{"compound": "Zr3MoSi4", "space_group": "#6", "method": "GGA-PBE", "mean bond length between the Zr site and its 7 nearest neighbours [Å]": 2.756}